First-principles data

[HSE06 hybrid DFT] lutetium oxide chloride in P4/nmm: theoretical energy band gap = 6.6 eV
[r2SCAN+rVV10] YZrI6 in P2/m: enthalpy of formation = -1.3 eV per atom